Computed values

## single adatom of Sb at a step of type A (square microfacet) on Pd(111)
r²SCAN+rVV10 results
remark: this method missed its lab check on barriers; the slab's magnetism may be an artefact
terrace hopping barrier, upper terrace: 0.105 eV
E_d for hopping along the lower side of the step edge: 0.509 eV
activation energy for hopping down over the step edge, starting at the upper edge: 0.874 eV
excess energy of the hop-down transition state over the terrace-hop transition state: 0.913 eV
step-descent barrier by exchange, from the upper step edge: 0.107 eV
excess energy of the exchange-descent transition state over the terrace-diffusion transition state: 0.146 eV